First-principles data

| Crystal | Symmetry | System | Theory | Remark | Result |
|---|---|---|---|---|---|
| Ag | #225 | isolated 0.73 nm thick (110) slab, 5-atomic-layer-thick film | r²SCAN | this method missed its lab check on elements' work functions | Φ 4.13 eV |
| a-InGaZnO (In:Ga:Zn = 1:3:6) | - | Zn atom (bonded to 4 O; 3.48 Å from the defect) at an O vacancy (charge +2; the missing O was bonded to 1 In, 2 Ga and 1 Zn; nearest metals Zn at 2.3 Å, In at 2.6 Å, Ga at 2.8 Å, Ga at 2.9 Å and Ga at 3.1 Å) | r²SCAN | not checked against measurements; a learned potential made the glass; without the cell's charged background, about 0.2 eV higher per unit of positive charge; with the core hole its sign may differ | ΔE_B(Zn 1s, initial state) with respect to the pristine-film Zn average 0.02 eV; initial-state Zn 1s core-level binding energy shift relative to the same atom in the defect-free structure 0.22 eV |
| clean (010)-oriented NiSi surface (Pnma convention, b shorter than a and c) | - | N atom (bonded to H, C and N, and to Ni of the surface) of intact adsorbed benzotriazole, at a coverage of 0.89/nm² | RPBE ΔSCF on r2SCAN+rVV10 geometries | not checked against measurements; the thin slab distorts; the surface is metastable, as it has a lower form | core-level N 1s binding-energy shift (relative to N bonded to H, C and N in gaseous benzotriazole, after adding the adsorbate-free surface's work function) -1.84 eV |
| Σ9 (221)[1-10] symmetric tilt grain boundary in bcc Nb | - | - | r2SCAN + Landauer transport | this method missed its lab check; may not be converged | areal resistance 0.539 fΩ m²; average reflection probability R 50.2 %; G/A (Landauer) 0.9314 ×10¹⁵ S/m² |
| Ir–ring bond cleavage in adsorbed Ir(cyclo[C(CH2)CHCHCHCH]) on Ir(111), giving Ir* and cyclo[C(CH2)CHCHCHCH]* | - | - | rev-vdW-DF2 | - | TS Ir···C distance (bond cleavage) 2.20 angstrom; magnitude of the TS imaginary frequency with the slab atoms held fixed 80 cm^-1; q_ads(TS), net Bader charge -0.28 e; ZPE correction to the forward barrier -0.11 eV |
| SiO2(101) surface (α-cristobalite) bearing 4.9 OH/nm² as single silanols | - | reaction O-Zr(NMe2)3* → O-Zr(NMe2)(NMeCH2)* + HNMe2 (hydrogen transfer between ligands; following O-H* + Zr(NMe2)4 → O-Zr(NMe2)3* + HNMe2; the grafted Zr is bonded to one O and one OH of the surface), 1.63 nm² slab cell | r2SCAN+rVV10 | - | d(H–N) at the TS (bond formed) 1.35 angstrom; d(Zr–C) at the TS (bond formed) 2.38 angstrom; transition-state interatomic distance of the C–H bond broken in the reaction 1.45 angstrom; transition-state interatomic distance of the Zr–N bond broken in the reaction 2.23 angstrom; lower limit of the transition-state imaginary frequency 1403 cm^-1 |
| dissociation of adsorbed HCOOH into adsorbed CHOH and O on Ru(10-11) | - | - | r2SCAN+rVV10//rev-vdW-DF2 | not checked against measurements | energy change of the surface reaction, each species adsorbed on its own -0.72 eV |
| ZnGaInO4 | #10 | Zn_Ga-Si_Ga, Ga and Zn ordered in rows, charge +1, spin 1/2, about C1 symmetry, nucleus: Ga with 5 O at 1.85 to 2.14 Å, 1.94 Å from the atom with the most spin | r2SCAN on HSE06 geometries | the isotropic part lacks core polarization; in a test radical the isotropic part was over 25% off the all-electron value | isotropic hf interaction constant a of ⁶⁹Ga -62.3 MHz; ⁶⁹Ga anisotropic hyperfine parameter b (A∥ = a + 2b) -0.92 MHz |